Calculated properties

Within AM05, SrCaHf2O6 in Fm-3m (on the lattice of SrCaTi2O6) is found to have a CBM effective mass of 0.41 m_0.